{"formula": "chromium disilicide (CrSi₂)", "sg": "#139", "case": "(001) surface plane, without spin polarization", "xc": "PBEsol", "E_surf [J/m^2]": 2.77}
{"formula": "PdS2O7", "sg": "I4/m", "case": "(001) surface", "xc": "r²SCAN+rVV10", "E_surf [J/m^2]": 0.42}
{"formula": "Na2Se2O7", "sg": "P-1", "case": "(012) surface", "xc": "r2SCAN", "E_surf [J/m^2]": 0.27}
{"formula": "NaBaAlWO₆(001) surface", "sg": "#129", "xc": "r2SCAN", "E_surf [J/m^2]": 0.89}
{"formula": "Mo₂N₃(021) surface", "sg": "#36", "xc": "r2SCAN", "E_surf [J/m^2]": 0.96}
{"formula": "Co3Ni4Ge", "sg": "R-3m", "case": "(0001) surface", "xc": "r2SCAN", "E_surf [J/m^2]": 1.79}
{"formula": "CsK2LiGe2Si2", "sg": "Cmcm", "case": "(010) surface", "xc": "r2SCAN", "E_surf [J/m^2]": 0.30}
{"formula": "Ca2La3V3O13", "sg": "P63/m", "case": "(10-10) surface", "xc": "r2SCAN", "remark": "perhaps lowered by a distortion", "E_surf [J/m^2]": 0.84}
{"formula": "ScHg2Sn", "sg": "P4/mmm", "case": "(110) surface", "xc": "r²SCAN+rVV10", "E_surf [J/m^2]": 0.90}
{"formula": "K₂NaAs(0001) surface", "sg": "#194", "xc": "r²SCAN+rVV10", "E_surf [J/m^2]": 0.23}
{"formula": "ZrNb3Mn8", "sg": "P-4m2", "case": "(111) surface", "xc": "r2SCAN", "E_surf [J/m^2]": 2.24}
{"formula": "TcTe2O6", "sg": "I4cm", "case": "(100) surface", "xc": "r2SCAN", "E_surf [J/m^2]": 0.88}